{"compound": "Sc3NiGa3Si2", "space_group": "P-62m", "method": "DFT (PBEsol)", "bulk modulus [GPa]": 111}
{"compound": "Au4Ag", "space_group": "C2/m", "method": "hybrid DFT (HSE06)", "theoretical band gap [eV]": 0.00}
{"compound": "AlAuTa", "space_group": "P4/nmm", "method": "r2SCAN+SOC", "volume [Å³ per atom]": 17.0}
{"compound": "LiZrSe2", "space_group": "P-3m1", "system": "-0.75% uniaxial strain along [0001]", "method": "hybrid DFT (HSE06)", "volume [Å³ per atom]": 19.8}